{"compound": "clean Ru(0001) compared with amorphous Ta2O5 with an OH density of 4.7 nm⁻²", "system": "initial uptake of (benzene)(1,3-cyclohexadiene)ruthenium with no inhibitor, precursor at 10 Pa", "method": "transition-state theory on rev-vdW-DF2//r2SCAN+rVV10 (no better than guessing on published processes)", "remark": "this method missed its lab check on sticking probabilities; first steps on ideal surfaces, not a film's selectivity; one patch of a glass that a learned potential made; the limits are for a further step that takes 1 s or no time; the slab has a lower form; this approach missed its lab check on selectivity; uptake on Ru(0001) may be too high; uptake on Ta2O5 may be too low", "lower bound on the base-10 logarithm of the uptake rate on Ru(0001) relative to Ta2O5 at 150 °C": 1.3, "lower bound on the base-10 logarithm of the uptake rate on Ru(0001) relative to Ta2O5 at 250 °C": 2.1, "lower bound on the base-10 logarithm of the uptake rate on Ru(0001) relative to Ta2O5 at 350 °C": 2.6, "upper limit of log10 of the uptake rate on Ru(0001) over that on Ta2O5 at 150 °C": 14.2, "upper limit of log10 of the uptake rate on Ru(0001) over that on Ta2O5 at 250 °C": 15.1, "upper limit of log10 of the uptake rate on Ru(0001) over that on Ta2O5 at 350 °C": 15.7}